- Li5HS2 (P63/mmc): GGA-PBE formation energy -1.1 eV/atom
- Rb2AgSbI6 (P-3): r²SCAN+rVV10 formation energy -0.9 eV/atom
- Hf2Os3P (P63/mmc): r2SCAN meta-GGA formation energy -0.5 eV/atom
- Cs2LuRe(CN)6 (Fm-3m): r2SCAN meta-GGA formation energy -0.5 eV/atom